Computed values

Within HSE06, Al_Hf in an amorphous-HfO₂ stack between W(110) electrodes carrying 6.2×10¹⁴ additional O per cm² (3.1 angstrom from the electrode's outer atomic plane at interface no. 1, inside non-crystalline HfO₂, bonding partners 7 O, 8.8×10¹³ per square centimetre) (remark: one site in one model; includes a wider rearrangement of the stack; a hybrid's energy for a metal is a doubtful reference; not checked against measurements) is found to have a formation energy at the electrode's Fermi level (against fcc Al and hcp Hf) of 1.30 eV. Within HSE06, H_i in a supercell of a-HfO₂ between TiN(001) electrode slabs with an added 5.2 O per nm² (distance to the outermost electrode plane 2.4 Å, interface 1, sheet density 8.6×10¹³ cm⁻²) (remark: one site in one model; not checked against measurements) is found to have a formation energy at the electrode's Fermi level (against H2 molecules) of -0.45 eV. Within PBEsol, interstitial H in a stack of orthorhombic Hf0.5Zr0.5O2 between TiN(111) electrodes with 5.6 more O per nm² (distance to the outermost electrode plane 2.2 Å, interface 2, sheet density 6.3×10¹³ cm⁻²) (remark: one site in one model; not checked against measurements) is found to have a formation energy at the electrode's Fermi level (against H2 molecules) of 0.37 eV. N substituting for O in a stack of amorphous HfO₂ sandwiched between Ti₃AlC(001) electrodes (d = 1.6 Å from the electrode's outermost plane, interface 1, 1 Al + 2 Hf coordination, 7.2×10¹³ cm^-2) was studied in LAK (remark: one site in one model; not checked against measurements), where its formation energy at the electrode's Fermi level (against N2 molecules and O2 molecules) equals 2.98 eV. Within PBEsol, N substituting for O in a stack of amorphous Al₂O₃ sandwiched between TiN(001) electrodes (d = 2.1 Å from the electrode's outermost plane, interface 1, 3 Al + 1 Ti coordination, 8.6×10¹³ cm^-2) (remark: one site in one model; includes a wider rearrangement of the stack; not checked against measurements) is found to have a formation energy at the electrode's Fermi level (against N2 molecules and O2 molecules) of 2.84 eV. Within HSE06, the O vacancy in TiN(001)/a-Ta₂O₅/TiN(001) (7.4 angstrom from the electrode's outer atomic plane at interface no. 1, inside non-crystalline Ta₂O₅, bonding partners 2 Ta, 8.6×10¹³ per square centimetre) (remark: one site in one model; far spins add noise; not checked against measurements) is found to have a formation energy at the electrode's Fermi level (against O2 molecules) of 5.92 eV, a scavenging energy to move this site's O into the electrode (negative if favourable) (on an inner site of the electrode's N, which is pushed towards the interface or into it) of 6.80 eV, a scavenging energy to move this site's O into the electrode (negative if favourable) (in a vacancy of N that the electrode already has) of 1.75 eV and an energy to move this site's O to the nearer interface (negative if favourable) of 2.63 eV. La_Al in an amorphous-Al₂O₃ stack between W(110) electrodes carrying 6.2×10¹⁴ additional O per cm² (2.9 Å from the electrode's outer plane at interface 1, at a site bonded to 4 O, 8.8×10¹³ per cm²) was studied in r2SCAN (remark: one site in one model; includes a wider rearrangement of the stack; not checked against measurements), where its formation energy at the electrode's Fermi level (against double hcp La and fcc Al) equals 0.14 eV. N_O point defect in a-HfO₂ sandwiched by Ru(0001) contacts (d = 1.4 Å from the electrode's outermost plane, interface 1, 3 Hf + 1 Ru coordination, 10.5×10¹³ cm^-2) was studied in r2SCAN (remark: one site in one model; the defect moves or rebonds away from this site; includes a wider rearrangement of the stack; not checked against measurements), where its formation energy at the electrode's Fermi level (against N2 molecules and O2 molecules) equals 2.88 eV. an O vacancy in a stack of monoclinic ZrO₂(010) sandwiched between TiN(001) electrodes (site in the monoclinic-phase ZrO₂ film with 3 Zr bonds, 4.6 Å from the electrode's outermost plane at interface 1, 9.2×10¹³ cm⁻²) was studied in HSE06 (remark: one site in one model; includes another atom's leaving its site; not checked against measurements), where its formation energy at the electrode's Fermi level (against O2 molecules) equals 5.44 eV, its scavenging energy to move this site's O into the electrode (negative if favourable) (on an inner site of the electrode's N in its middle plane, which is pushed towards the interface or into it) equals 7.03 eV, its scavenging energy to move this site's O into the electrode (negative if favourable) (in a vacancy of N that the electrode already has) equals 1.46 eV and its energy to move this site's O to the nearer interface (negative if favourable) equals 0.10 eV. Within HSE06, F_i in a supercell of a-SiO₂ between TiN(001) electrode slabs with an added 1.7 O per nm² (distance to the outermost electrode plane 2.0 Å, interface 1, sheet density 8.6×10¹³ cm⁻²) (remark: one site in one model; not checked against measurements) is found to have a formation energy at the electrode's Fermi level (against F2 molecules) of -4.65 eV. H on O's site in a stack of monoclinic HfO₂(010) between Mo(110) electrodes (d = 1.8 Å from the electrode's outermost plane, interface 1, 2 Hf + 2 Mo coordination, 9.4×10¹³ cm^-2) was studied in r2SCAN (remark: one site in one model; the defect moves or rebonds away from this site; not checked against measurements), where its formation energy at the electrode's Fermi level (against H2 molecules and O2 molecules) equals 3.98 eV. Si_Al in an amorphous-Al₂O₃ stack between Mo(110) electrodes carrying 6.2×10¹⁴ additional O per cm² (2.9 Å from the electrode's outer plane at interface 1, at a site bonded to 5 O, 8.9×10¹³ per cm²) was studied in HSE06 (remark: one site in one model; includes another atom's leaving its site; includes a wider rearrangement of the stack; a hybrid's energy for a metal is a doubtful reference; not checked against measurements), where its formation energy at the electrode's Fermi level (against Si and fcc Al) equals 0.44 eV. Within r2SCAN, Al_Si in an amorphous-SiO₂ stack between Ru(0001) electrodes carrying 1.1×10¹⁴ additional O per cm² (8.4 angstrom from the electrode's outer atomic plane at interface no. 1, inside non-crystalline SiO₂, bonding partners 4 O, 10.5×10¹³ per square centimetre) (remark: one site in one model; a lone defect's would differ; not checked against measurements) is found to have a formation energy at the electrode's Fermi level (against fcc Al and Si) of 0.70 eV. Cl substituting for O in a TaN(001)/monoclinic HfO₂(001)/TaN(001) stack (d = 2.2 Å from the electrode's outermost plane, interface 1, 2 Hf + 1 Ta coordination, 7.5×10¹³ cm^-2) was studied in HSE06 (remark: one site in one model; not checked against measurements), where its formation energy at the electrode's Fermi level (against Cl2 molecules and O2 molecules) equals 4.58 eV. interstitial O in a stack with an a-SiO₂ dielectric, TaN(001) top and bottom electrodes and 4.0 extra O per nm² (distance to the outermost electrode plane 2.1 Å, interface 2, sheet density 8.0×10¹³ cm⁻²) was studied in PBEsol (remark: one site in one model; its own relaxation would lower it; not checked against measurements), where its formation energy at the electrode's Fermi level (against O2 molecules) equals -3.43 eV. a Pt vacancy in a stack of amorphous HfO2 between Pt(111) electrodes (electrode surface layer at interface 1, local coordination 1×O + 9×Pt, areal concentration 9.9×10¹³ cm⁻²) was studied in PBEsol (remark: one site in one model; not checked against measurements), where its formation energy at the electrode's Fermi level (against fcc Pt) equals 1.06 eV.